Calculations on GeSiO4 (Cmmm) (with the lattice vectors of SnSiO4) with DFT (PBE) (remark: doubtful) yield a static relative permittivity of 35.4.
With DFT (PBE), we obtain for cubic Li2S (ε_biax = +3.6% in the (110) plane) a static relative permittivity of 8.7.
Calculations on AlInN2 (P3m1) with DFT (PBE) (remark: doubtful) yield a static relative permittivity of 11.3.
Calculations on TiSi2O6 (C2) (+2% biaxial strain in the (100) plane, other dimensions held) with DFT (r2SCAN) yield a static relative permittivity of 5.3.
With DFT (PBE), we obtain for antifluorite Li2Se ((110)-plane biaxial strain: +1.5%, cell clamped out of plane) a static relative permittivity of 8.6.
Calculations on 2H-CuInO2 (P63/mmc) with DFT (PBEsol) (remark: doubtful) yield a static relative permittivity of 8.7.
With DFT (PBE), we obtain for wurtzite AlN (P63mc) a static relative permittivity of 8.8. As measured, it has a static permittivity of 8.5 (hexagonal).
With DFT-LDA, we obtain for BaCuTeF (P4/nmm) (remark: doubtful) a static relative permittivity of 13.6.
Calculations on 3R-MoS2 (R3m) (-1% biaxial strain in the (0001) plane) with PBE+D3(BJ) yield a static relative permittivity of 13.0. As measured, unstrained MoS2 (2H, P63/mmc) has a static permittivity of 6.28 (single crystal, along c, 298 K, derived from single-oscillator fit, infrared reflectance).
With DFT (PBEsol), we obtain for willemite-II Si3N4 (I-43d) a static relative permittivity of 9.6. Measurements on Si3N4 (amorphous) find a static permittivity of 7.2 (298 K).
With DFT (PBEsol), we obtain for Ge2ZrSnO6 (R3m) (at 6 GPa) a static relative permittivity of 15.4.
Calculations on InScO3 (P3m1) (with the lattice vectors of LuScO3) with DFT (PBEsol) yield a static relative permittivity of 29.4.